entrance-channel complex of the gas-phase MoO2Cl2 + GeH3 → MoO2Cl + GeH3Cl abstraction, doublet state by ωB97M-V//ωB97X-D3(BJ) (remark: not checked against measurements) -> ΔH(298 K) relative to separated reactants -17.6 kJ/mol